{"compound": "slab of Si(100)-(2×1) with each dimer atom capped by one H and 0.8 caps per nm² subsequently exchanged for I", "system": "recoil ejection of SiI from the surface, surface-normal impulse toward the vacuum on all of SiI, linked to the slab by 3 Si–Si bonds, its Si located 2.29 Å below the uppermost atom, 1.18 nm² cell at 0 K", "method": "r2SCAN molecular dynamics", "remark": "not checked against measurements; it's so stretched that it may come apart", "outward kinetic energy left to the SiI once it has escaped (estimated after a recoil of 33 eV) [eV]": 21.70, "outward kinetic energy left to the SiI once it has escaped (estimated after a recoil of 34.86 eV) [eV]": 24.29}